Calculated properties

compound; symmetry; functional; electron mass parallel to the b-axis [m_e]; effective electron mass in the a direction [m_e]; electron m* (∥ c) [m_e]
Ca2Ge; Pnma; r²SCAN; 0.15; 0.68; 0.74